Computed values

compound, system, method, remark, oxygen-17 quadrupolar coupling C_Q [MHz], electric field gradient asymmetry parameter
a-InGaZnO₄ model prepared by cooling at 270 K/ps, "O atom (bonded to 2 Ga and 1 Zn; to 1 In, 1 Ga and 1 Zn without the defect; 3.95 Å from the defect) at an O vacancy holding one H (charge -1; as H on metal; the missing O was bonded to 1 In, 1 Ga and 2 Zn; nearest metals Zn at 1.8 Å, In at 2.0 Å, Ga at 2.2 Å, Zn at 2.3 Å and In at 3.4 Å)", DFT (r2SCAN), "such values missed their lab check; a learned potential made the glass; it may ionize in a larger cell; metals trap two of the electrons, and in HSE06 such forms are almost never as stable as charge +1; includes a lasting rearrangement of the glass", 5.18, 0.53